Simulation summary

Calculations on NbPbC2 in P-3m1 with PET-OMAD-S (machine-learned potential) (remark: without LO-TO splitting) yield a highest Γ-point phonon frequency of 643 cm^-1.
With PBE+D3(BJ), we obtain for HfSSe in P2/m (+2.25% biaxial strain in the (100) plane, other dimensions held) (remark: without LO-TO splitting) a highest Γ-point phonon frequency of 301 cm^-1.
Calculations on Al4P2AsSb in Pm, #6 with DFT-PBE (remark: without LO-TO splitting) yield a highest Γ-point phonon frequency of 407 cm^-1.
With MEAM (force field), we obtain for SiC7 in P-43m, #215 (remark: without LO-TO splitting) a highest Γ-point phonon frequency of 1151 cm^-1.